- CoFe3V2O10 [P1]: r2SCAN+U cell volume per atom 11.3 Å3/atom
- Cr2GaN [P6_3/mmc], double counting: fixed, bands: r2scan, kelvin: 600: r2SCAN+DMFT at 600 K with a fixed double counting, paramagnetic Eg (DMFT, paramagnetic) 0.0 eV, DMFT local moment m_loc on long timescales 1.83 μ_B, DMFT local moment μ_loc (instantaneous) 2.6 μ_B
- Pd2CoSb [I4/mmm]: r²SCAN total magnetic moment per atom 0.00 μB per atom
- sapphire (alumina): HSE calculated band gap Eg 8.16 eV; vs experimental value: band gap 8.8 eV (α, 300 K)
- SrAu4S3 [I4/m]: r²SCAN total magnetic moment per atom 0.00 μB per atom
- MgVO2 [P2/c]: r²SCAN compression modulus 177 GPa
- TiMnH [P4/mmm], (001) surface: r²SCAN surface energy σ 1.69 J m⁻²
- CaAl2HfO6 [I41/a]: r²SCAN ΔEf -3.44 eV atom⁻¹
- Mg2CrAu [P4/mmm]: r²SCAN total magnetic moment per atom 0.06 μB per atom
- Ti2MoMn [Fm-3m]: GGA-PBEsol mass density 7.21 g cm⁻³, formation energy with respect to competing phases 101 meV atom⁻¹, DOS(EF) 1.63 per eV per atom
- Ra2SiO4 [P-3m1]: r²SCAN cell volume per atom 18.3 Å3/atom
- ordered Cs0.8Rb0.2Au [P4/mmm]: r²SCAN total magnetic moment per atom 0.00 μB per atom
- Zn2InN [P3m1]: r²SCAN total magnetic moment per atom 0.00 μB per atom
- Sr2Al2O5 [Cc]: r²SCAN total magnetic moment per atom 0.00 μB per atom
- Ca2RuIn [C2/m]: r²SCAN cell volume per atom 28.6 Å3/atom
- NaCdAs [P6_3mc]: r²SCAN total magnetic moment per atom 0.00 μB per atom
- Ta2Cr2C3 [R-3m], double counting: fixed, bands: pbesol, kelvin: 600: PBEsol+DMFT at 600 K with a fixed double counting, paramagnetic Eg (DMFT, paramagnetic) 0.0 eV, ratio of the DMFT effective mass to the band mass 1.85, Sommerfeld constant per formula unit calculated within DMFT 16.3 mJ/(mol K²), DMFT local moment m_loc on long timescales 0.81 μ_B, DMFT local moment μ_loc (instantaneous) 2.19 μ_B
- silver chromium disulfide [P6_3mc], (10-10) slab: r²SCAN surface energy σ 0.59 J m⁻²
- SrMn2SiAs [I4mm]: r²SCAN largest local moment 3.61 μ_B, μ0M 0.00 T, magnitude of the spin polarisation of the Fermi-level density of states 0.00 %, E(lowest non-FM order) − E(FM) -193 meV per magnetic atom
- LiZr2S3 [C2/m], NSP calculation: r²SCAN mass density 4.51 g cm⁻³, atomization energy per atom 5.36 eV atom⁻¹, DOS(EF) 0.17 per eV per atom
- CaGeTe2 [Pm]: r2SCAN+rVV10 calculated band gap Eg 1.09 eV
- Pt2Cr3O7 [P3]: r²SCAN shear modulus 91 GPa, Young's modulus 239 GPa
- Mo3CrC3 [Pmmn]: r²SCAN ΔEf -0.01 eV atom⁻¹
- RuSiO6 [C2]: r2SCAN+rVV10 cell volume per atom 14.9 Å3/atom